Computed values

| Formula | Space group | Functional | Result |
|---|---|---|---|
| Tl3PaTe4 | I-43m | r2SCAN+rVV10 | volume per atom 35.4 A^3/atom |
| ZrKS₂ | P3̄m1 | DFT-r2SCAN | net magnetic moment μ 0.00 μB/atom |
| Sb2O2S | Pmmn | r2SCAN+D4 | formation enthalpy -0.97 eV per atom |
| wurtzite CuI | P63mc | r2SCAN+D3 | net magnetic moment μ 0.00 μB/atom |
| CrBe₂F₆ | P1̄ | DFT-r2SCAN | formation enthalpy -3.21 eV per atom |
| HfGeTe | P4/nmm | DFT-r2SCAN | bulk elastic modulus 40 GPa |
| AlMnLu | P4₁22 | DFT-PBE | theoretical density 8.01 g/cm³; signed distance to the hull of all other phases (positive above) -17 meV/atom; cohesive energy (E_coh) 4.13 eV per atom; N(E_F) 0.74 per eV per atom |
| PbF2 | P4/nmm | r2SCAN+rVV10 | net magnetic moment μ 0.00 μB/atom |